Computed values

| Compound | System | Theory | Remark | O 1s binding energy shift in the initial-state approximation, relative to the O mean in the pristine film [eV] | Initial-state chemical shift of the O 1s XPS binding energy from the same atom's defect-free value [eV] |
|---|---|---|---|---|---|
| a-InGaZnO₄ at a low density of 5.53 g/cm³ | O atom (bonded to 2 In and 2 Zn; 3.59 Å from the defect) at interstitial H (charge +1; as a hydroxyl; nearest metals Zn at 2.3 Å, Ga at 2.5 Å, In at 2.6 Å, Zn at 2.8 Å and In at 2.9 Å) | r2SCAN | not checked against measurements; a learned potential made the glass; without the cell's charged background, about 0.2 eV higher per unit of positive charge; with the core hole its sign may differ | 0.18 | 0.36 |